r2SCAN+rVV10//rev-vdW-DF2 predicts that the loss of one H atom from adsorbed CH3C(N)NC(CH2)CHO to the Cu(111) surface, leaving CH3C(N)NC(CH2)CO* and H* (remark: not checked against measurements) has an energy of reaction with all species adsorbed separately of 0.47 eV.